## ordered Cd0.5Zn0.5O (space group P-4m2)
r2SCAN+SOC results
remark: The undoped crystal's own electrons and holes change the coefficient by 10 μV/K or more up to 10¹⁹ per cm³ at 600 K and up to 10²⁰ at 900 K, and the second set's often at heavier doping and lower temperature too. Those values, of which some even have their sign reversed, hang on the gap, and on giving electrons and holes the same relaxation time. r2SCAN usually makes a gap too narrow. HSE06 gives these bands a gap of 1.44 eV
undoped conductivity over relaxation time (300 K): 0.0021 ×10¹⁸ per Ω m s
undoped conductivity over relaxation time (600 K): 0.19 ×10¹⁸ per Ω m s
undoped conductivity over relaxation time (900 K): 1.0 ×10¹⁸ per Ω m s